Computed values

| formula | symmetry | system | theory | result |
|---|---|---|---|---|
| monoclinic hafnium tungsten oxide (HfWO$_{5}$) | Cc, monoclinic | - | r2SCAN+rVV10 | theoretical density 8.75 g/cm^3; signed distance to the hull of all other phases (positive above) 50 meV per atom; cohesive energy of the solid 7.13 eV atom⁻¹ |
| hexagonal Zr$_{3}$Ti$_{2}$Mn$_{3}$ intermetallic | P6/mmm, hexagonal | without spin polarization | r2SCAN | theoretical density 6.85 g/cm^3; cohesive energy of the solid 4.45 eV atom⁻¹; D(E$_{F}$) 0.88 per eV per atom |